Relaxed structures from a DFT study of CH3CH2O adsorbed on Ru(0001) precovered with 2.9 CH2CHCH2 per nm²

They can include metastable forms and reference structures, such as a clean host or a free molecule. Learned potentials proposed many of the starting structures, and made any amorphous part.

A slab (C11H20ORu64), relaxed in rev-vdW-DF2 with the first 32 atoms held:
96
Lattice="10.8425 0 0 -5.4212 9.3898 0 0 0 25" pbc="T T F"
Ru 0 1.565 6
Ru 2.711 1.565 6
Ru 5.421 1.565 6
Ru 8.132 1.565 6
Ru -1.355 3.912 6
Ru 1.355 3.912 6
Ru 4.066 3.912 6
Ru 6.777 3.912 6
Ru -2.711 6.26 6
Ru 0 6.26 6
Ru 2.711 6.26 6
Ru 5.421 6.26 6
Ru -4.066 8.607 6
Ru -1.355 8.607 6
Ru 1.355 8.607 6
Ru 4.066 8.607 6
Ru 1.355 0.783 8.138
Ru 4.066 0.783 8.138
Ru 6.777 0.783 8.138
Ru 9.487 0.783 8.138
Ru 0 3.13 8.138
Ru 2.711 3.13 8.138
Ru 5.421 3.13 8.138
Ru 8.132 3.13 8.138
Ru -1.355 5.477 8.138
Ru 1.355 5.477 8.138
Ru 4.066 5.477 8.138
Ru 6.777 5.477 8.138
Ru -2.711 7.825 8.138
Ru 0 7.825 8.138
Ru 2.711 7.825 8.138
Ru 5.421 7.825 8.138
Ru 1.364 8.601 10.238
Ru 0.008 1.56 10.265
Ru 2.702 1.56 10.287
Ru 5.436 1.573 10.267
Ru 8.142 1.565 10.289
Ru -1.351 3.919 10.267
Ru 1.349 3.914 10.251
Ru 4.092 3.914 10.259
Ru 6.786 3.917 10.252
Ru -2.706 6.259 10.266
Ru -0.003 6.264 10.306
Ru 2.719 6.263 10.272
Ru 5.434 6.254 10.308
Ru -4.067 8.606 10.259
Ru -1.352 8.607 10.265
Ru 4.076 8.602 10.257
Ru 4.06 0.81 12.32
Ru -0.012 3.134 12.298
Ru 8.147 3.131 12.315
Ru 2.689 3.186 12.302
Ru 1.387 5.471 12.331
Ru 4.04 5.473 12.334
Ru -2.699 7.836 12.301
Ru 0.008 7.849 12.338
Ru 2.717 7.837 12.299
Ru 5.42 7.822 12.332
Ru 1.374 0.773 12.387
Ru 6.794 0.766 12.397
Ru 9.5 0.811 12.382
Ru 5.398 3.067 12.363
Ru -1.337 5.496 12.388
Ru 6.774 5.492 12.392
O 2.692 4.668 13.908
C 4.986 1.884 14.223
H 4.086 1.196 14.327
C 0.963 9.142 14.319
C 0.092 0.098 14.401
C -2.715 4.766 14.395
H 0.022 8.54 14.413
C 1.415 0.631 14.55
C 9.719 0.862 14.536
C 6.248 1.181 14.472
H 8.087 3.653 14.453
H 5.408 8.38 14.484
C -1.41 5.356 14.55
C 6.875 5.456 14.559
H 1.806 8.657 14.819
H -0.989 1.874 14.944
H 4.759 2.745 14.871
H -0.618 4.683 14.898
H 6.033 4.865 14.933
H -3.233 9.316 14.876
H 8.877 0.332 14.988
H 1.497 1.623 15.011
H 7.029 1.71 15.027
H -1.38 6.345 15.024
H 6.937 6.458 15.001
C 2.584 4.647 15.33
H 1.452 6.475 15.497
H 1.731 3.994 15.6
H 3.226 6.693 15.578
H 3.503 4.19 15.742
C 2.388 6.044 15.883
H 2.341 6.02 16.982

A slab (C11H20ORu64), relaxed in rev-vdW-DF2 with the first 32 atoms held:
96
Lattice="10.8425 0 0 -5.4212 9.3898 0 0 0 25" pbc="T T F"
Ru 0 1.565 6
Ru 2.711 1.565 6
Ru 5.421 1.565 6
Ru 8.132 1.565 6
Ru -1.355 3.912 6
Ru 1.355 3.912 6
Ru 4.066 3.912 6
Ru 6.777 3.912 6
Ru -2.711 6.26 6
Ru 0 6.26 6
Ru 2.711 6.26 6
Ru 5.421 6.26 6
Ru -4.066 8.607 6
Ru -1.355 8.607 6
Ru 1.355 8.607 6
Ru 4.066 8.607 6
Ru 1.355 0.783 8.138
Ru 4.066 0.783 8.138
Ru 6.777 0.783 8.138
Ru 9.487 0.783 8.138
Ru 0 3.13 8.138
Ru 2.711 3.13 8.138
Ru 5.421 3.13 8.138
Ru 8.132 3.13 8.138
Ru -1.355 5.477 8.138
Ru 1.355 5.477 8.138
Ru 4.066 5.477 8.138
Ru 6.777 5.477 8.138
Ru -2.711 7.825 8.138
Ru 0 7.825 8.138
Ru 2.711 7.825 8.138
Ru 5.421 7.825 8.138
Ru 1.366 3.903 10.226
Ru -2.708 6.252 10.245
Ru 0.005 1.562 10.271
Ru 2.726 1.566 10.284
Ru 5.433 1.57 10.282
Ru 8.134 1.568 10.27
Ru -1.353 3.908 10.281
Ru 4.073 3.909 10.299
Ru 6.783 3.907 10.268
Ru 0.001 6.261 10.273
Ru 2.719 6.268 10.266
Ru 5.431 6.269 10.257
Ru -4.066 8.607 10.271
Ru -1.336 8.606 10.253
Ru 1.365 8.624 10.296
Ru 4.068 8.596 10.267
Ru 1.347 0.783 12.308
Ru 4.065 0.78 12.324
Ru 9.508 0.798 12.302
Ru 0.036 3.134 12.324
Ru 5.417 3.136 12.337
Ru 1.363 5.433 12.305
Ru 6.791 5.485 12.296
Ru 0.035 7.779 12.332
Ru 2.708 7.829 12.329
Ru 6.808 0.781 12.397
Ru 2.701 3.126 12.35
Ru 8.15 3.164 12.391
Ru 4.12 5.476 12.367
Ru -1.342 5.561 12.353
Ru -2.712 7.875 12.382
Ru 5.416 7.859 12.376
O 1.291 3.907 13.896
C -0.966 6.693 14.24
C 4.053 7.052 14.346
C 6.864 2.349 14.406
H -0.09 7.411 14.353
H 3.007 7.457 14.402
C -2.421 8.776 14.369
H 3.907 0.013 14.507
H 5.86 2.833 14.481
C 4.185 5.63 14.525
C -2.251 7.352 14.471
C 5.121 8.001 14.52
C 6.887 0.917 14.558
C 8.005 3.212 14.55
H 4.814 9.012 14.817
H -3.306 9.217 14.832
H 7.8 4.233 14.895
H 3.312 5.094 14.899
H -0.723 5.833 14.88
H 5.984 0.461 14.976
H 7.81 0.504 14.987
H 8.895 2.764 15.009
H 5.129 5.295 14.974
H -3.035 6.764 14.96
H 5.996 7.64 15.071
H 0.83 1.655 15.299
C 1.068 3.794 15.31
H 0 3.999 15.504
H 2.504 2.206 15.599
C 1.443 2.415 15.809
H 1.66 4.575 15.821
H 1.272 2.339 16.894

A slab (C11H20ORu64), relaxed in rev-vdW-DF2 with the first 32 atoms held:
96
Lattice="10.8425 0 0 -5.4212 9.3898 0 0 0 25" pbc="T T F"
Ru 0 1.565 6
Ru 2.711 1.565 6
Ru 5.421 1.565 6
Ru 8.132 1.565 6
Ru -1.355 3.912 6
Ru 1.355 3.912 6
Ru 4.066 3.912 6
Ru 6.777 3.912 6
Ru -2.711 6.26 6
Ru 0 6.26 6
Ru 2.711 6.26 6
Ru 5.421 6.26 6
Ru -4.066 8.607 6
Ru -1.355 8.607 6
Ru 1.355 8.607 6
Ru 4.066 8.607 6
Ru 1.355 0.783 8.138
Ru 4.066 0.783 8.138
Ru 6.777 0.783 8.138
Ru 9.487 0.783 8.138
Ru 0 3.13 8.138
Ru 2.711 3.13 8.138
Ru 5.421 3.13 8.138
Ru 8.132 3.13 8.138
Ru -1.355 5.477 8.138
Ru 1.355 5.477 8.138
Ru 4.066 5.477 8.138
Ru 6.777 5.477 8.138
Ru -2.711 7.825 8.138
Ru 0 7.825 8.138
Ru 2.711 7.825 8.138
Ru 5.421 7.825 8.138
Ru 8.149 1.554 10.246
Ru -4.06 8.612 10.227
Ru 0.007 1.556 10.294
Ru 2.713 1.555 10.264
Ru 5.419 1.555 10.272
Ru -1.34 3.91 10.268
Ru 1.357 3.914 10.271
Ru 4.075 3.909 10.256
Ru 6.771 3.908 10.279
Ru 5.428 6.245 10.264
Ru -2.713 6.269 10.289
Ru 0.012 6.255 10.265
Ru 2.717 6.251 10.28
Ru -1.351 8.606 10.284
Ru 1.358 8.594 10.258
Ru 4.063 8.611 10.277
Ru 1.363 0.766 12.325
Ru 6.84 0.767 12.326
Ru 2.719 3.119 12.309
Ru 8.134 3.135 12.293
Ru -1.339 5.502 12.31
Ru 4.066 5.479 12.313
Ru 0.016 7.828 12.307
Ru 2.711 7.787 12.305
Ru 5.397 7.81 12.33
Ru 4.091 0.76 12.394
Ru 9.443 0.791 12.351
Ru 0.018 3.108 12.367
Ru 5.427 3.146 12.372
Ru 1.389 5.473 12.398
Ru 6.812 5.477 12.371
Ru -2.723 7.82 12.408
O 8.101 1.028 14.04
C -4.074 8.308 14.11
H 5.671 7.968 14.242
C 4.189 2.265 14.414
C 0.069 4.726 14.383
H -0.865 5.335 14.427
H 3.197 2.763 14.5
C 5.338 3.117 14.527
C -0.098 3.302 14.518
C 7.182 5.874 14.484
C -3.143 7.256 14.482
C 4.191 0.837 14.555
C 1.286 5.46 14.575
H -3.977 9.303 14.586
H -1.093 2.966 14.832
H 2.762 8.472 14.787
H 5.115 0.395 14.946
H 6.249 2.667 14.941
H 5.135 4.127 14.893
H 6.17 5.797 14.914
H 1.186 6.495 14.916
H 3.291 0.397 14.988
H 0.716 2.764 15.021
H 2.121 4.922 15.039
H 7.844 5.14 14.964
H -2.267 7.514 15.09
C 8.09 0.13 15.155
H 10.184 0.404 15.613
H 7.108 0.216 15.657
C 9.211 0.445 16.125
H 9.089 1.449 16.558
H 3.796 9.102 16.946

A slab (C11H20ORu64), relaxed in rev-vdW-DF2 with the first 32 atoms held:
96
Lattice="10.8425 0 0 -5.4212 9.3898 0 0 0 25" pbc="T T F"
Ru 0 1.565 6
Ru 2.711 1.565 6
Ru 5.421 1.565 6
Ru 8.132 1.565 6
Ru -1.355 3.912 6
Ru 1.355 3.912 6
Ru 4.066 3.912 6
Ru 6.777 3.912 6
Ru -2.711 6.26 6
Ru 0 6.26 6
Ru 2.711 6.26 6
Ru 5.421 6.26 6
Ru -4.066 8.607 6
Ru -1.355 8.607 6
Ru 1.355 8.607 6
Ru 4.066 8.607 6
Ru 1.355 0.783 8.138
Ru 4.066 0.783 8.138
Ru 6.777 0.783 8.138
Ru 9.487 0.783 8.138
Ru 0 3.13 8.138
Ru 2.711 3.13 8.138
Ru 5.421 3.13 8.138
Ru 8.132 3.13 8.138
Ru -1.355 5.477 8.138
Ru 1.355 5.477 8.138
Ru 4.066 5.477 8.138
Ru 6.777 5.477 8.138
Ru -2.711 7.825 8.138
Ru 0 7.825 8.138
Ru 2.711 7.825 8.138
Ru 5.421 7.825 8.138
Ru 1.364 8.601 10.238
Ru 0.008 1.56 10.265
Ru 2.702 1.56 10.288
Ru 5.436 1.574 10.267
Ru 8.142 1.565 10.289
Ru -1.351 3.919 10.267
Ru 1.349 3.914 10.251
Ru 4.092 3.914 10.259
Ru 6.786 3.918 10.252
Ru -2.706 6.259 10.266
Ru -0.003 6.264 10.306
Ru 2.719 6.264 10.272
Ru 5.434 6.254 10.309
Ru -4.067 8.607 10.259
Ru -1.352 8.607 10.265
Ru 4.076 8.602 10.256
Ru 4.06 0.81 12.32
Ru -0.012 3.134 12.298
Ru 8.147 3.132 12.314
Ru 2.689 3.187 12.302
Ru 1.387 5.472 12.331
Ru 4.04 5.473 12.334
Ru -2.699 7.837 12.301
Ru 0.008 7.85 12.338
Ru 2.717 7.838 12.299
Ru 5.42 7.823 12.332
Ru 1.374 0.774 12.386
Ru 6.794 0.767 12.398
Ru 9.5 0.811 12.382
Ru 5.398 3.068 12.363
Ru -1.336 5.496 12.389
Ru 6.775 5.493 12.391
O 2.693 4.671 13.908
C 4.984 1.888 14.223
H 4.086 1.199 14.328
C 0.963 9.149 14.322
C 0.093 0.099 14.4
C -2.709 4.768 14.396
H 0.023 8.545 14.417
C 1.416 0.631 14.55
C 9.72 0.863 14.536
C 6.247 1.187 14.473
H 8.089 3.655 14.454
H 5.408 8.381 14.483
C -1.403 5.354 14.551
C 6.882 5.461 14.558
H 1.807 8.666 14.821
H -0.987 1.875 14.944
H 4.756 2.75 14.87
H -0.611 4.678 14.896
H 6.04 4.873 14.936
H -3.232 9.316 14.875
H 8.877 0.334 14.988
H 1.499 1.623 15.01
H 7.027 1.719 15.026
H -1.369 6.343 15.025
H 6.948 6.464 14.998
C 2.59 4.658 15.331
H 1.459 6.487 15.49
H 1.739 4.006 15.608
H 3.233 6.704 15.567
H 3.51 4.203 15.742
C 2.396 6.058 15.877
H 2.351 6.039 16.976

A slab (C11H20ORu64), relaxed in rev-vdW-DF2 with the first 32 atoms held:
96
Lattice="10.8425 0 0 -5.4212 9.3898 0 0 0 25" pbc="T T F"
Ru 0 1.565 6
Ru 2.711 1.565 6
Ru 5.421 1.565 6
Ru 8.132 1.565 6
Ru -1.355 3.912 6
Ru 1.355 3.912 6
Ru 4.066 3.912 6
Ru 6.777 3.912 6
Ru -2.711 6.26 6
Ru 0 6.26 6
Ru 2.711 6.26 6
Ru 5.421 6.26 6
Ru -4.066 8.607 6
Ru -1.355 8.607 6
Ru 1.355 8.607 6
Ru 4.066 8.607 6
Ru 1.355 0.783 8.138
Ru 4.066 0.783 8.138
Ru 6.777 0.783 8.138
Ru 9.487 0.783 8.138
Ru 0 3.13 8.138
Ru 2.711 3.13 8.138
Ru 5.421 3.13 8.138
Ru 8.132 3.13 8.138
Ru -1.355 5.477 8.138
Ru 1.355 5.477 8.138
Ru 4.066 5.477 8.138
Ru 6.777 5.477 8.138
Ru -2.711 7.825 8.138
Ru 0 7.825 8.138
Ru 2.711 7.825 8.138
Ru 5.421 7.825 8.138
Ru 5.432 1.558 10.245
Ru 0.001 6.253 10.249
Ru -0.004 1.56 10.268
Ru 2.729 1.561 10.273
Ru 8.148 1.569 10.254
Ru -1.349 3.907 10.258
Ru 1.352 3.908 10.277
Ru 4.079 3.91 10.265
Ru 6.774 3.907 10.29
Ru -2.69 6.258 10.28
Ru 2.722 6.259 10.268
Ru 5.423 6.256 10.278
Ru -4.06 8.591 10.251
Ru -1.349 8.599 10.287
Ru 1.357 8.595 10.261
Ru 4.079 8.604 10.289
Ru 1.378 0.788 12.288
Ru 6.778 0.795 12.297
Ru 2.716 3.119 12.296
Ru 8.151 3.154 12.32
Ru 6.809 5.444 12.311
Ru -1.368 5.485 12.313
Ru 4.064 5.482 12.325
Ru 5.487 7.815 12.346
Ru 2.685 7.862 12.323
Ru 4.075 0.785 12.363
Ru 9.48 0.764 12.38
Ru 0.016 3.112 12.378
Ru 5.428 3.134 12.392
Ru 1.399 5.442 12.391
Ru -2.742 7.801 12.359
Ru 0.074 7.787 12.367
O -4.08 8.056 14.047
C 1.277 7.567 14.241
H 2.356 7.916 14.329
C 5.318 1.699 14.408
C 9.576 2.183 14.425
C 2.328 5.256 14.372
C 9.456 0.762 14.547
C 4.093 0.945 14.52
H 6.266 1.122 14.491
H 8.647 2.782 14.532
C -0.028 2.908 14.527
H 3.329 5.731 14.494
C 1.188 6.126 14.481
C 5.428 3.122 14.566
H 6.618 6.095 14.745
H 2.264 4.27 14.844
H 10.332 0.228 14.933
H 8.503 0.391 14.936
H 3.236 1.49 14.937
H 0.816 2.326 14.923
H 6.385 3.505 14.933
H 0.696 8.22 14.91
H -1.245 9.315 14.904
H 4.561 3.63 15.001
H -0.11 3.905 14.965
H 0.286 5.764 14.982
C 6.718 7.135 15.141
H -1.99 7.011 15.386
H 5.805 7.348 15.729
C -2.879 7.241 15.998
H -2.772 8.253 16.414
H -2.928 6.523 16.831
